Simulation summary

Hf_Ti in C49 TiSi₂ (10% Hf-doped) was studied in LDA, where its density of states within about 0.4 eV of the Fermi level equals 0.297 states/eV per atom.
tetragonal In₂BiF (space group #129) was studied in PBE+D3, where its density of states within about 0.4 eV of the Fermi level equals 0.291 states/eV per atom.
Within PBEsol, V_Cr⁰ in rhombohedral TiCrC₂ (space group #166) (28-atom supercell) is found to have a density of states within about 0.4 eV of the Fermi level of 0.492 states/eV per atom.
Within PBE, Sb substituting for Se (site 2 of 3) in Cu2SSe (space group P3m1) (16.7% Sb) is found to have a density of states within about 0.4 eV of the Fermi level of 0.331 states/eV per atom.
monoclinic HfZrS₂Te₂ (space group #6) was studied in rev-vdW-DF2, where its density of states within about 0.4 eV of the Fermi level equals 0.293 states/eV per atom.
Within PBE, W_Ta (site 2 of 2) in rhombohedral ZrTa₄C₅ (space group #166) (25% W-doped) is found to have a density of states within about 0.4 eV of the Fermi level of 0.337 states/eV per atom.
P_Se in hexagonal WTiSe₂Te₂ (space group #187) (25% P-doped) was studied in LDA, where its density of states within about 0.4 eV of the Fermi level equals 0.664 states/eV per atom.
Nb_Mo in trigonal TaMoS₂Se₂ (space group #156) (sublattice concentration 1/4) was studied in PBE, where its density of states within about 0.4 eV of the Fermi level equals 0.469 states/eV per atom.